Calculated properties

| formula | space group | method | result |
|---|---|---|---|
| C$_{10}$H$_{8}$Cu$_{2}$N$_{8}$ | P2$_{1}$/c | r2SCAN+rVV10 shifted to the HSE06 gap | RI (long-wavelength limit) 2.13; ε$_{∞}$ 4.53; refractive index at 589 nm 2.55; birefringence in the long-wavelength limit 0.651; birefringence Δn at 589 nm 0.896; energy at which direct absorption first reaches 1 per micrometre 1.98 eV |
| Mg$_{2}$Pt$_{3}$O$_{8}$ | C2/m | r2SCAN shifted to the HSE06 gap | energy at which direct absorption first reaches 1 per micrometre 3.24 eV; calculated absorption onset energy minus bandgap 0.20 eV; energy at which direct absorption first reaches 10 per micrometre 3.66 eV; α$_{direct}$ at λ = 589 nm 0.00 per μm; ideal solar cell efficiency for a 0.5 μm thick absorber with direct absorption only 2.4 % |
| Ca$_{2}$Ag$_{5}$Al$_{5}$ | Amm2 | r²SCAN | ΔH$_{f}$ -0.25 eV atom⁻¹ |
| Sc$_{6}$NiCu | I4/mmm | r²SCAN | total magnetic moment per atom 0.00 μB per atom |